DFT results

With r²SCAN, we obtain for AlAg2Sr in No. 62 an EFG tensor eigenvalue V_zz for Al of 1.92 ×10²¹ V/m², an asymmetry parameter of the electric field gradient at Al of 0.10, a size of the Al NMR quadrupolar coupling C_Q of 6.81 MHz and a highest ν_NQR(Al) of 2.04 MHz.